Calculated properties

formula, symmetry, system, theory, result
Zr4CoPd, P4/mmm, on the lattice of Ti4CoPd, rev-vdW-DF2, density of states within about 0.2 eV of the Fermi level 0.780 states/eV per atom
CuAl4InO8, R3m, -, HSEsol, volume 10 Å³ per atom
Si3C, C2/m, -, HSE06, calculated band gap 0.0 eV
ZnP2, P-3m1, on the lattice of HgP2, rVV10, lowest optical phonon at the zone centre (negative if imaginary) -37.57 cm⁻¹